Formula & Symmetry & System & Method & Result \\
\hline
Magnéli phase Ti5O9 & - & - & r2SCAN & calculated whole band gap of the insulating spin 3.42 eV \\
Ca2AuN & Cmcm & (001) surface, ending in Ca2AuN over Ca2AuN & r2SCAN & tensile surface stress averaged over directions 1.0 N/m \\